At the r2SCAN level, tungsten on the hafnium site (15-fold site) in orthorhombic AlHf₃N (No. 63) (on 1 of 18 sublattice sites) shows an electronic density of states near the Fermi level (within about 0.4 eV) of 0.428 states/eV per atom. According to r2SCAN, tetragonal Sn₂Pd₉Pt (No. 123) has a length of lattice vector a of 4.001 Å and a length of lattice vector c of 11.74 Å.